DFT results

Crystal  System  Functional  Remark  tin 3d5/2 core-electron binding energy shift (ΔCEBE) from the same level in the substrate [eV]  Initial-state term of ΔE_B(Sn 3d5/2) relative to the substrate line [eV]  Screening component of the substrate-referenced tin 3d5/2 binding-energy shift [eV]
pristine (110) facet of rutile-type SnO2  surface Sn atom (bonded to 5 O, and to N of the adsorbate; 1.3 Å below the adsorbate-free surface's top heavy atom) beside reacted HfCp(NMe2)3 (split into C9H17HfN2 (on O) and C2H6N (on Sn)), adsorbed at a surface density of 0.78 × 10¹⁴ per cm²  r2SCAN ΔSCF on r2SCAN+rVV10 geometries  its lab check passed, but had no case like this; other products may be lower  -0.24  -0.15  -0.09